Compound, Symmetry, Functional, Remark, Highest Γ-point phonon frequency [cm-1]
ordered Ga₀.₂Al₀.₈As₀.₈Sb₀.₂, "I-4m2, #119", PET-OMat-S (machine-learned potential), without LO-TO splitting, 369
Pd₃HfSi₄, "Pm, #6", PET-OMat-S (machine-learned potential), without LO-TO splitting, 345
Sn₄Ag₂Ni, "C2/m, #12", GGA-PBEsol, without LO-TO splitting, 220
ordered Mo₀.₅W₀.₅O₃, "P4mm, #99", PET-MAD-S 1.6 (machine-learned potential), without LO-TO splitting, 993
IrCrHf₂, "P4/mmm, #123", SevenNet-0 (machine-learned potential), without LO-TO splitting, 208
MgPbMn2Te4, R3m, GGA-PBEsol, not the ground state; without LO-TO splitting, 247
Ni6AgAuZn4, I4/mmm, PET-OMat-S (machine-learned potential), without LO-TO splitting, 254
CoCr₅, "Cmmm, #65", r²SCAN, doubtful; without LO-TO splitting, 299
SnNiPd₂, "P4/mmm, #123", GGA-PBEsol, without LO-TO splitting, 224
BiInRbH, "R3m, #160", GGA-PBEsol, without LO-TO splitting, 1344
TlLiKAs, "R3m, #160", PBEsol+D3(BJ), without LO-TO splitting, 436
Pt5PbGe, P4/mmm, HISS, without LO-TO splitting, 256
Pd₃PtNb₂, "Pmm2, #25", PET-OMAD-S (machine-learned potential), without LO-TO splitting, 211
In₃Fe₂Mn, "P4/mmm, #123", r²SCAN, not the ground state; doubtful: it relaxed to a cell whose proportions differ from the given one's by over 8%; without LO-TO splitting, 207
Pb4Sn3Te7, R3m, SevenNet-0 (machine-learned potential), without LO-TO splitting, 139
TaNbCo2Ag4, P-4m2, GGA-PBEsol, without LO-TO splitting, 217